{"compound": "amorphous ternary oxide containing gallium and zinc in a mole ratio of 2 to 1", "system": "Ga atom (bonded to 4 O; 3.07 Å from the defect) at an O vacancy (charge +2; the missing O was bonded to 2 Ga and 1 Zn; nearest metals Zn at 1.7 Å, Ga at 2.2 Å, Ga at 2.6 Å, Ga at 3.1 Å and Zn at 3.1 Å)", "method": "r2SCAN", "remark": "such values missed their lab check; a learned potential made the glass; includes a lasting rearrangement of the glass", "quadrupole coupling C_Q of ⁷¹Ga [MHz]": -11.8, "field-gradient asymmetry η": 0.82}
{"compound": "Ga2O3 (amorphous)", "system": "Ga atom (bonded to 4 O at 1.85 to 1.88 Å), no defects, quench #6", "method": "r2SCAN", "remark": "such values missed their lab check; a learned potential made the glass", "quadrupole coupling C_Q of ⁷¹Ga [MHz]": 8.1, "field-gradient asymmetry η": 0.85}
{"compound": "amorphous ternary oxide containing gallium and zinc in a mole ratio of 5 to 1", "system": "Ga atom (bonded to 4 O at 1.83 to 1.86 Å), no defects, quench #8", "method": "r2SCAN", "remark": "such values missed their lab check; a learned potential made the glass", "quadrupole coupling C_Q of ⁷¹Ga [MHz]": 10.0, "field-gradient asymmetry η": 0.14}